{"compound": "KBiO2", "space_group": "C2/c, no. 15", "system": "+3% biaxial strain in the (010) plane, other dimensions held", "method": "PBEsol", "low-frequency dielectric constant": 16.7}
{"compound": "Ag2VPO6", "space_group": "C2/m", "system": "-2% biaxial strain in the (010) plane", "method": "r2SCAN", "low-frequency dielectric constant": 15.3}
{"compound": "PtHgF6", "space_group": "R-3, no. 148", "method": "LDA", "low-frequency dielectric constant": 6.9}
{"compound": "CaZn7O8", "space_group": "P3m1, no. 156", "system": "+2.25% biaxial strain in the (10-10) plane, other dimensions held", "method": "r2SCAN", "low-frequency dielectric constant": 9.9}
{"compound": "KNa2N9", "space_group": "C2/m, no. 12", "method": "PBEsol", "low-frequency dielectric constant": 5.0}
{"compound": "Mg3Hf2TiIr3Al3", "space_group": "Imm2, no. 44", "system": "+0.75% biaxial strain in the (001) plane", "method": "r2SCAN", "low-frequency dielectric constant": 35.1}
{"compound": "Ba2AuO2Br", "space_group": "R-3m, no. 166", "method": "PBEsol", "low-frequency dielectric constant": 9.0}
{"compound": "NaKSeS", "space_group": "P3m1, no. 156", "method": "PBEsol", "low-frequency dielectric constant": 10.3}